Calculations on an ordered monolayer of the phosphonic acid C4H11O3P (R-PO(OH)2 → RPO3* + H2, R = butyl) on unmodified aluminum (111) (4.15 × 10¹⁴ molecules/cm², 2 per cell) with BEEF-vdW on rev-vdW-DF2 geometries (remark: not checked against measurements) yield a Φ_bare of 4.27 eV.